Compound & Space group & System & Theory & Remark & Result & experiment \\
\hline
YCuF2Cl2 & P4mm & - & DFT-PBE & doubtful & orientationally averaged effective hole mass (harmonic average) 1.062 m0 & - \\
CrO6SnSr2 & Fm-3m, No. 225 & - & DFT-r2SCAN & - & DOS within ~0.2 eV of E_F 0.429 states/eV per atom; near-E_F spin polarization 100 %; maximum site-projected spin moment 2.086 μB & - \\
Ga2O4Pb & Cc, No. 9 & +1.5% (001) biaxial strain & DFT (LDA) & doubtful & orientationally averaged effective hole mass (harmonic average) 2.370 m0 & - \\
Co6P4Zn & P-6m2, No. 187 & - & PET-OMat-S (machine-learned potential) & - & ΔE_f -0.54 eV/atom & - \\
zinc-blende AlAs & - & - & DFT (LDA) & - & calculated direct gap E_g,dir 1.974 eV & smallest direct gap = 3.03 eV (zinc blende, 300 K) \\
Al4NbSb4Sc2V & C222, No. 21 & -1.6% (010) biaxial strain & DFT-PBEsol & - & DOS within ~0.4 eV of E_F 0.541 states/eV per atom; strain energy E_s 7.146 meV atom⁻¹; average of the two in-plane principal stresses (tension taken as positive) -3.769 GPa & - \\
B6P & R-3m, No. 166 & +1% (10-10) biaxial strain & CHGNet 0.3.0 (machine-learned potential) & - & mean atomic volume 8.9 Å³ per atom & - \\
Rb2ScAgBr6 & Fm-3m & +1.5% biaxial strain in the (111) plane & optB88-vdW & doubtful & orientationally averaged effective hole mass (harmonic average) 0.695 m0 & - \\
BaCaOSe & P4/mmm, No. 123 & P = 4.5 GPa & DFT-PBE & doubtful & orientationally averaged effective hole mass (harmonic average) 1.023 m0 & - \\
Mg7SeTe6 & R-3m, No. 166 & +1.2% (0001) biaxial strain & DFT-PBE & - & calculated bandgap energy 0.47 eV & - \\
As4O3S3 & C2 & - & PBE+D3 & - & calculated direct gap E_g,dir 2.384 eV & - \\
phenacite-type Ge3N4 & - & uniaxial [1-100] strain of +1.5% & DFT-PBEsol & - & unit-cell edge length c 3.079 Å; ρ 5.216 g cm⁻³; mean nearest-neighbor separation 1.840 Å; d_min(Ge–first shell) 1.838 Å; largest Ge–ligand distance in the first coordination shell 1.859 Å; average lateral strain -0.450 % & unstrained Ge3N4 (phase not stated): density = 5.25 g/cm³ (300 K); unstrained Ge3N4 (β, P63/m): a = 8.038, c = 3.074 Å \\